Calculated properties

Within HSE06+D3, C4H3As3 (Pc) is found to have an average distance from the As site to the atoms in its nearest-neighbour shell of 1.735 angstrom.